| compound | symmetry | functional | NN Mn–O separation [Å] | NN Fe–O separation [Å] | NN Ca–O separation [Å] | NN Sr–O separation [Å] |
|---|---|---|---|---|---|---|
| Fe3Mn5Ca4Sr4O24 | P1, #1 | r²SCAN+U | 1.88 | 1.89 | 2.39 | 2.48 |